{"formula": "Fe4Rh5Cu", "sg": "P4/mmm", "xc": "PET-OMat-S (machine-learned potential)", "lowest ω_opt(Γ) (< 0 if imaginary) [cm⁻¹]": 71.42}
{"formula": "SrS3", "sg": "P-421m", "xc": "DFT (PBEsol)", "lowest ω_opt(Γ) (< 0 if imaginary) [cm⁻¹]": 92.72, "relative permittivity ε_r (electronic contribution, averaged over directions)": 7.096, "static refractive index n(0) averaged over directions": 2.664}
{"formula": "Sr2LaF8", "sg": "Immm", "xc": "PET-MAD-S 1.6 (machine-learned potential)", "lowest ω_opt(Γ) (< 0 if imaginary) [cm⁻¹]": 37.30}
{"formula": "VCu2", "sg": "P6/mmm", "xc": "MACE-MPA-0 (machine-learned potential)", "lowest ω_opt(Γ) (< 0 if imaginary) [cm⁻¹]": 47.63}
{"formula": "Y3PtIn5", "sg": "P-62m", "xc": "PET-OMat-S (machine-learned potential)", "lowest ω_opt(Γ) (< 0 if imaginary) [cm⁻¹]": 72.91}
{"formula": "LaPbSbO6", "sg": "P312", "xc": "DFT (PBEsol)", "lowest ω_opt(Γ) (< 0 if imaginary) [cm⁻¹]": 88.29}
{"formula": "YPdBC", "sg": "P4/nmm", "xc": "PET-MAD-S 1.6 (machine-learned potential)", "lowest ω_opt(Γ) (< 0 if imaginary) [cm⁻¹]": 97.35}
{"formula": "Co3Sn4", "sg": "R-3m", "xc": "DFT (PBEsol)", "lowest ω_opt(Γ) (< 0 if imaginary) [cm⁻¹]": 101.9}
{"formula": "Co2PtNi2", "sg": "I4/mmm", "xc": "PET-OMat-S (machine-learned potential)", "lowest ω_opt(Γ) (< 0 if imaginary) [cm⁻¹]": 93.27}
{"formula": "Mo2CrRuN4", "sg": "P-3m1", "xc": "MACE-MPA-0 (machine-learned potential)", "lowest ω_opt(Γ) (< 0 if imaginary) [cm⁻¹]": 79.31}
{"formula": "Rh3NiGa2", "sg": "P-3m1", "xc": "MACE-MPA-0 (machine-learned potential)", "lowest ω_opt(Γ) (< 0 if imaginary) [cm⁻¹]": 112.3}
{"formula": "KFeAgF6", "sg": "C2", "xc": "PET-OMat-S (machine-learned potential)", "lowest ω_opt(Γ) (< 0 if imaginary) [cm⁻¹]": 62.08}
{"formula": "Au3Ag2", "sg": "P4/m", "xc": "PET-OMAD-S (machine-learned potential)", "lowest ω_opt(Γ) (< 0 if imaginary) [cm⁻¹]": 70.17}
{"formula": "MgLaZnIn", "sg": "F-43m", "xc": "MACE-MPA-0 (machine-learned potential)", "lowest ω_opt(Γ) (< 0 if imaginary) [cm⁻¹]": 93.38}
{"formula": "KTlAu2Te2", "sg": "P-3m1", "xc": "PET-MAD-S 1.6 (machine-learned potential)", "lowest ω_opt(Γ) (< 0 if imaginary) [cm⁻¹]": 31.92}
{"formula": "LaZn3Si", "sg": "I4mm", "xc": "MACE-MPA-0 (machine-learned potential)", "lowest ω_opt(Γ) (< 0 if imaginary) [cm⁻¹]": 72.96}
{"formula": "FeCo4Ni8", "sg": "C2/m", "xc": "PET-OMat-S (machine-learned potential)", "lowest ω_opt(Γ) (< 0 if imaginary) [cm⁻¹]": 94.76}
{"formula": "Sc2PdAg", "sg": "Fm-3m", "xc": "DFT (PBEsol)", "lowest ω_opt(Γ) (< 0 if imaginary) [cm⁻¹]": 65.52}
{"formula": "NbNi2Si2", "sg": "I4/mmm", "xc": "PET-OMat-S (machine-learned potential)", "lowest ω_opt(Γ) (< 0 if imaginary) [cm⁻¹]": 163.1}
{"formula": "Ga5N2P3", "sg": "Imm2", "xc": "DFT (PBEsol)", "lowest ω_opt(Γ) (< 0 if imaginary) [cm⁻¹]": 81.97}
{"formula": "ScPd4As2", "sg": "P42/mnm", "xc": "PET-OMAD-S (machine-learned potential)", "lowest ω_opt(Γ) (< 0 if imaginary) [cm⁻¹]": 46.83}
{"formula": "Hf6CuTe2", "sg": "P-62m", "xc": "MACE-MPA-0 (machine-learned potential)", "lowest ω_opt(Γ) (< 0 if imaginary) [cm⁻¹]": 53.57}
{"formula": "Ag3CuAl2", "sg": "P4mm", "xc": "DFT (PBEsol)", "lowest ω_opt(Γ) (< 0 if imaginary) [cm⁻¹]": 67.40}
{"formula": "CaSnN2", "sg": "R-3m", "xc": "PET-OMAD-S (machine-learned potential)", "lowest ω_opt(Γ) (< 0 if imaginary) [cm⁻¹]": 151.5}
{"formula": "CdSn2I6", "sg": "C2/m", "xc": "PET-OMAD-S+D3(BJ) (machine-learned potential)", "lowest ω_opt(Γ) (< 0 if imaginary) [cm⁻¹]": 15.29}
{"formula": "MgRuRhSi", "sg": "F-43m", "xc": "DFT (PBEsol)", "lowest ω_opt(Γ) (< 0 if imaginary) [cm⁻¹]": 207.0}
{"formula": "Ca4N2ClI", "sg": "R-3m", "xc": "DFT (PBEsol)", "lowest ω_opt(Γ) (< 0 if imaginary) [cm⁻¹]": 63.98}
{"formula": "Y2PdAg", "sg": "P4/mmm", "xc": "PET-MAD-S 1.6 (machine-learned potential)", "lowest ω_opt(Γ) (< 0 if imaginary) [cm⁻¹]": 80.61}
{"formula": "Ti4NiGe3", "sg": "I4/mcm", "xc": "PET-OMat-S (machine-learned potential)", "lowest ω_opt(Γ) (< 0 if imaginary) [cm⁻¹]": 96.12}
{"formula": "SrCF", "sg": "C2/m", "xc": "DFT (PBEsol)", "lowest ω_opt(Γ) (< 0 if imaginary) [cm⁻¹]": 77.79}
{"formula": "SrFe2NAs", "sg": "Cmcm", "xc": "r2SCAN meta-GGA", "lowest ω_opt(Γ) (< 0 if imaginary) [cm⁻¹]": 134.1}
{"formula": "Ta2Pd3", "sg": "I4/mmm", "xc": "DFT (PBEsol)", "lowest ω_opt(Γ) (< 0 if imaginary) [cm⁻¹]": 78.22}